First-principles data

AM05 predicts that tetragonal intermetallic Hf8AlGa3 (P422, No. 89) (remark: doubtful: it includes the strain energy of another functional's geometry) has an energy relative to the composition-weighted average of Hf2Ga and Hf2Al in their I4/mcm forms of -1.517 meV/atom.